Computed values

Q: What does HSE06 give for monoclinic magnesium tetraphosphide (MgP₄) (space group #14)?
A: The calculated band gap is 1.16 eV.

Task: estimate the r2SCAN result for orthorhombic Hf₂N₂Se (space group #71).
Answer: volume 17.5 Å³/atom

Q: What does r²SCAN+rVV10 give for Ba4AuHgSb2 (space group P4/mmm)?
A: The formation energy is -1.03 eV/atom.

Q: What does r2SCAN give for rhombohedral In₃O₃(BO₃) (space group #146) (remark: or more)?
A: The hole mass in the heaviest direction is 50 mₑ.

Q: What does r2SCAN give for hexagonal MgNiAsH (space group #187)?
A: The density is 5.44 g/cm³, the cohesive energy is 3.18 eV/atom and the states at Fermi level is 0.258 per eV per atom.

Task: estimate the Boltzmann equation in PET-MAD, on a structure that the potential relaxed and DFT didn't result for rhombohedral RbInO₂ (space group #166) (temperature: 300).
Answer: mean lattice thermal conductivity at 300 K by the Boltzmann equation in a learned potential 8.87 W/(m K), lattice thermal conductivity in its best direction at 300 K by the Boltzmann equation in a learned potential 9.83 W/(m K), lattice thermal conductivity in its worst direction at 300 K by the Boltzmann equation in a learned potential 6.95 W/(m K), ratio of the best direction's lattice thermal conductivity to the worst's at 300 K by the Boltzmann equation in a learned potential 1.41, mean lattice thermal conductivity with one isotope of each element at 300 K by the Boltzmann equation in a learned potential 8.93 W/(m K) and mean width of the phonons, as a share of their frequency, at 300 K by the Boltzmann equation in a learned potential 2.2 %

Q: What does r2SCAN give for rhombohedral BaHgO₂ (space group #166)?
A: The electronic permittivity by r2SCAN is 3.43.

Task: estimate the RPBE result for Fe2P-type Pt₂Ge (space group #189) (compare: structure).
Answer: volume in RPBE 16.16 Å³ per atom and formation energy in RPBE -0.339 eV per atom